Calculated properties

Mo(NtBu)2(NMe2)2 adsorbed on β-Si3N4(0001) with 6.0 F and 6.0 NH per nm², not dissociated, surface concentration 0.67E14 cm-2 by RPBE-D3//r²SCAN+rVV10 (remark: not checked against measurements) -> adsorption energy (negative if bound) -0.68 eV
one Mg atom on free-standing graphene with a six-atom hole (one ring), where it lands by r²SCAN+rVV10 -> Bader charge of Mg 1.61 e, Hirshfeld moment of Mg 0.00 μB, net spin moment 0 μB, shortest Mg-C distance 2.13 Å
clean (0001) surface of cobalt, tetrakis(dimethylamido)hafnium adsorbed on a full inhibitor layer of ethanol (bound by EtOH → C2H5O* + ½ H2; 5.4 per nm²), 1.47 nm² supercell, gas pressure 10 Pa by transition-state theory on optB88-vdW//r²SCAN+rVV10 (remark: not checked against measurements; with estimated vibrations) -> log10 of the equilibrium fractional coverage by the intact molecule, ignoring reactions (250 °C) -7.8
gallium antimonide-I, Cu_Ga by r²SCAN+rVV10 with HSE06 band edges (remark: an unsure finite-size correction; spin-orbit coupling matters here, and is left out; less sure for a partly filled d or f shell; a charge may not be stable; this method missed its lab check) -> transition level above valence band (-1/-2) 0.29 eV, transition level below conduction band (-1/-2) 0.59 eV
hydroxylated MgO(111), with 13.1 bridging OH per nm², O atom (in C2F3O2; bonded to C; accepting 2 H bonds from O) of the adsorbed product of the step OH* + CF3COOH → O2CCF3* + H2O, coverage 1.09 per nm² by r²SCAN ΔSCF on r²SCAN+rVV10 geometries (remark: not checked against measurements; the product may have lower forms) -> initial-state part of the O 1s shift (relative to O bonded to C in gaseous CF3COOH) -2.56 eV
isolated neutral Hf–Au atom pair, lowest state found, referenced to the free atoms by scalar-relativistic r²SCAN (remark: not checked against measurements) -> interaction energy (0.45 Å apart) 7521.2 eV, interaction energy (0.5 Å apart) 5292.0 eV, interaction energy (0.6 Å apart) 2677.0 eV, interaction energy (0.7 Å apart) 1462.9 eV, interaction energy (0.8 Å apart) 835.5 eV, interaction energy (0.9 Å apart) 491.5 eV
alpha-quartz SiO2 (P3221), F on O's site next to F on O's site, charge +1, spin 1/2, about C1 symmetry, nucleus: O with 2 Si at 1.58 to 1.64 Å, 3.38 Å from the atom with the most spin by r²SCAN on HSE06 geometries (remark: this charge is never the stable one; in a test radical the isotropic part was over 25% off the all-electron value) -> isotropic ¹⁷O hyperfine coupling a -61.2 MHz, axial ¹⁷O hyperfine coupling b (A∥ = a + 2b) -5.74 MHz
amorphous SrTiO3, reaction Ti-O + H2O → Ti-OH + H-O of one molecule with one Ti-O bond, at one 1.96 Å bond picked for a low product, with the attacked Ti bonded to 5 O, and the leaving O to 2 Ti and 1 Sr at angles of 103° and 121° to the bond by PBE0-D3(BJ) on r²SCAN+rVV10 geometries (remark: a learned potential made the glass) -> theoretical gap of the cell at Γ (before the molecule comes) 5.65 eV, theoretical gap of the cell at Γ (with the molecule beside it, before it reacts) 5.60 eV
cubic boron arsenide, Hᵢ, chemical potentials referenced to the elemental phases by r²SCAN with HSE06 band edges (remark: not checked against measurements) -> formation energy with Fermi level in mid gap 2.36 eV, most stable charge with Fermi level in mid gap 0.00 e
(Zn, Hf)-codoped w-GaN with Zn on 8.33% and Hf on 8.33% of cation sites, relaxed lattice parameters and positions (zero stress), one Ga₄₀Zn₄Hf₄N₄₈ SQS, no configurational averaging by r²SCAN+rVV10 (remark: this method missed its lab check) -> optical permittivity perpendicular to c 5.66, optical permittivity along c 5.88
amorphous InGaZnO₄, H atom (nearest O at 0.974 and 2.12 Å; its O has Zn at 2.06 Å (which has 4 O), Zn at 2.08 Å (5 O), In at 2.23 Å (7 O)) at an O vacancy holding two H (charge +1; as one H on metal and a hydroxyl; the missing O was bonded to 1 In and 2 Ga; nearest metals Ga at 2.0 Å, Ga at 2.2 Å, In at 2.3 Å, Zn at 2.9 Å and Zn at 3.0 Å) by r2SCAN meta-GGA (remark: not checked against measurements; a learned potential made the glass; it may ionize in a larger cell; this form is never the stable one in HSE06) -> isotropic ¹H hyperfine coupling -8.7 MHz, principal ¹H hyperfine value (smallest in size) 15.7 MHz, principal ¹H hyperfine value (middle in size) -19.5 MHz, principal ¹H hyperfine value (largest in size) -22.3 MHz
hydroxylated m-ZrO₂(1̄11) slab carrying 4.5 bridging OH per nm², MoO2Cl2 adsorbed on a full inhibitor layer of acetic acid (bound by AcOH + OH* → C2H3O2* + H2O; 4.5 per nm²), less one molecule per cell,, 1.33 nm² of surface per supercell by r²SCAN+rVV10 (remark: not checked against measurements; includes a rearrangement of the surface) -> molecular adsorption energy (negative if bound) -2.14 eV
aqueous conversion of [Zn(C10H12N2O8)]²⁻ (distorted octahedral, singlet, ligand bound by 2 amine N and 4 carboxyl O) to [Zn(C10H12N2O8)(H2O)]²⁻ (octahedral, singlet, ligand bound by 2 amine N and 3 carboxyl O), balanced by liquid water; ligand, in any protonation state: ethylenediaminetetraacetate by r²SCAN-D4/SMD//B3LYP-D4 with no outer waters (remark: not checked against measurements) -> standard Gibbs energy change at 25 °C 11.3 kJ/mol
Si–H cleavage of Si(OH)₃-H by F⁻ (in water), extra explicit waters: 3, etchant: 1 M, mechanism: associative by ωB97M-V/C-PCM//B3LYP-D4 (remark: this method missed its lab check) -> Gibbs energy barrier at 25 °C (largest rise from the reactants or any minimum reached first) 67.7 kJ/mol, log10 of the Eyring rate per bond in s⁻¹ (25 °C, 1 mol/L of etchant) 0.9
Au(S₂O₃)₂³⁻ (aq), linear, singlet, ligand bound by 2 S; ligand, in any protonation state: thiosulfate by ωB97M-V/SMD//B3LYP-D4 with no outer waters -> intrinsic atomic orbital charge on Au 0.30 e, mean intrinsic atomic orbital charge per S2O3 ligand -1.65 e
SrTiO₃ (perovskite, 8 f.u. cell, 5 Hf in place of Ti), single stress-free SQS cell, P1, axes apc ≤ bpc ≤ cpc by PBEsol on r²SCAN+rVV10 geometries (remark: this method missed its lab check) -> optical permittivity along a 4.89, optical permittivity along b 4.90, optical permittivity along c 5.00